| formula | space group | case | functional | remark | result |
|---|---|---|---|---|---|
| ferroelectric orthorhombic HfO2 | - | Ti_Hf defect, spin state with total moment 1 μB for defect charge +1 and 0 μB for defect charge 0 | HSE | the same atoms are lower as another defect; the host itself traps this carrier about as well | ε(+/0) − Ev 0.51 eV; Ec − ε(+/0) 5.58 eV |
| 4H-SiC | - | Ti_C defect, 2b site, CN = 4 (Si), d_avg = 1.88 Å | G0W0 from r²SCAN + r²SCAN relaxation energies | less sure for a partly filled d or f shell; a charge may not be stable; an unsure finite-size correction; the host's gap may be too narrow; not converged with the cell's size; not checked against measurements | ε(3+/2+) − Ev 0.28 eV |
| ZrSiO4 | I41/amd | P on Zr's site | G0W0 from r²SCAN + r²SCAN relaxation energies | the host's gap may be too narrow; not converged with the cell's size; not checked against measurements | ε(+/−) − Ev 2.93 eV |
| hexagonal La2O3 | - | Br_O defect, at the 1a Wyckoff position with 6 La + 6 O neighbours, average distance 2.94 Å | DD-RSH-CAM | r2SCAN misplaces the host's 4f levels; a less sure level; may be too shallow; the host's gap may be too wide; this method missed its lab check | ε(+/0) − Ev 5.53 eV; Ec − ε(+/0) 0.76 eV |